Simulation summary

crystal & symmetry & case & theory & remark & overall reaction energy per atom removed [eV] \\
\hline
(01$\bar{1}$2) face of α-AlF$_{3}$ after addition of one AlF$_{3}$ formula unit & - & reaction Al* + 3 F* + SiH4(g) → AlHF2(g) + SiH3F(g) at the added Al atom (originally bonded to 5 F), periodic surface cell, 1.92 nm² in area & ωB97M-V//r2SCAN+rVV10 & r2SCAN+rVV10 missed its lab check on which materials etch & 3.72 \\
Al$_{2}$O$_{3}$ bulk phase & R-3c & etch reaction 1/2 Al2O3(s) + 3 HCl(g) + 2 NH3(g) → AlCl3(NH3)2(g) + 1.5 H2O(g) & HSE06-D3(BJ)//r2SCAN+rVV10 & only r2SCAN+rVV10 has a lab check's verdict & -1.08 \\